With HSE06, we obtain for a Ca–Sc defect pair (Ca_Hf–Sc_Hf) in monoclinic hafnium(IV) oxide (remark: the host may rearrange around Ca_Hf–Sc_Hf(-1)) a metastable transition level above valence band (-1/-2) of 1.87 eV and a metastable transition level below conduction band (-1/-2) of 3.81 eV.
Calculations on Tb on In's site in InAlN2 (space group I-42d) (in equilibrium with the phases into which the crystal would decompose) with r2SCAN with HSE06 band edges yield a formation energy with Fermi level at valence band top (charge +2) of 1.80 eV, a formation energy with Fermi level at valence band top (charge +1) of 0.81 eV and a formation energy with Fermi level at valence band top (charge 0) of 0.95 eV.
Calculations on Mg5CrS6(131) surface (space group C2/m, monoclinic) (terminated by Mg5CrS6 over Mg5CrS6, from the bulk band edges) with r2SCAN yield an ionization energy of 3.62 eV.
Calculations on the (110) surface of ScTiFe4 (space group F-43m) (ending in half a plane of Fe over ScTiFe2) with r2SCAN yield a work function of 3.81 eV.
With r2SCAN with HSE06 band edges, we obtain for Mg incorporated on the Si sublattice in zinc-blende Ge0.5Si0.5 a unpaired electrons (charge -1) of 1 and a unpaired electrons (charge -2) of 0.00.
With HSE06, we obtain for KGdGeS4(001) surface (space group P21, monoclinic) (terminated by K over S, from the bulk band edges) an ionization energy of 4.75 eV.
With r2SCAN+U, we obtain for a random mixed crystal of V0.25Rh0.75O2 (space group Pmma, orthorhombic) a mixing energy of 5.2 meV/atom, an interaction parameter of 0.084 eV per shared site, a density of 6.59 g/cm³ and a volume above Vegard's law of -0.1 %.
With r2SCAN with HSE06 band edges, we obtain for F incorporated on the O sublattice in orthorhombic strontium tin oxide (space group Pnma, orthorhombic) (on the 4c site with fractional coordinates (0.49, 0.25, 0.57)) (remark: further charges may be stable) a transition level above valence band (+1/0) of 3.51 eV and a transition level below conduction band (+1/0) of 0.02 eV.